crystal, symmetry, case, theory, volume [Å³ per atom]
tetragonal MgCoSn, #129, -, GGA-PBEsol, 17.7
trigonal Bi2CN2O2, #164, (10-10) plane strained biaxially by +2.4%, GGA-PBEsol, 15.8
trigonal InAl5SbAs5, #156, -, GGA-PBEsol, 24.8
orthorhombic Pd2Ge3Si, #39, -, GGA-PBEsol, 16.7
orthorhombic MgHgZnTe3, #44, -, SevenNet-l3i5+D3(BJ) (machine-learned potential), 32.1
KMgBiI6, P312, +0.5% biaxial strain in the (0001) plane, GGA-PBEsol, 43.1
monoclinic Lu2ScAlO6, #12, -, HSE06 hybrid DFT, 11.1
tetragonal V4CrRu, #123, -, GGA-PBEsol, 12.6